Computed values

[r2SCAN+rVV10] amorphous GeO2, reaction Ge-O + NH3 → Ge-NH2 + H-O of one molecule with one Ge-O bond, at one 1.76 Å bond picked as typical, with the attacked Ge bonded to O at 1.74, O at 1.75, O at 1.76 and O at 1.77 Å, and the leaving O to 2 Ge at an angle of 126° to the bond, with the molecule beside it, before it reacts (remark: a learned potential made the glass; other bonds change too): Bader charge on Ge at the site of attack = 2.51 e, Bader charge on the leaving O atom = -1.27 e, q_Bader(N of the molecule) = -1.24 e, Bader effective charge of the H atom that undergoes transfer = 0.47 e
[r2SCAN+rVV10] amorphous GeSe2, reaction Ge-Se + H2O → Ge-OH + H-Se of one molecule with one Ge-Se bond, at one 2.34 Å bond picked for a low transition state, with the attacked Ge bonded to 4 Se, and the leaving Se to 2 Ge at an angle of 103° to the bond, with the molecule beside it, before it reacts (remark: a learned potential made the glass): Bader charge on Ge at the site of attack = 1.04 e, Bader charge on the leaving Se atom = -0.50 e, q_Bader(O of the molecule) = -1.28 e, Bader effective charge of the H atom that undergoes transfer = 0.61 e
[r2SCAN+rVV10] GeSe in non-crystalline form, reaction Ge-Ge + H2S → Ge-SH + H-Ge of one molecule with one Ge-Ge bond, at one 2.6 Å bond picked as typical, with the attacked Ge bonded to 3 Se and 1 Ge, and the leaving Ge to 2 Se and 1 Ge at angles of 94° and 103° to the bond, in the product (remark: a learned potential made the glass; the attacked bond doesn't fully break): Bader charge on Ge at the site of attack = 0.89 e, Bader charge on the leaving Ge atom = 0.75 e, q_Bader(S of the molecule) = -0.37 e, Bader effective charge of the H atom that undergoes transfer = -0.31 e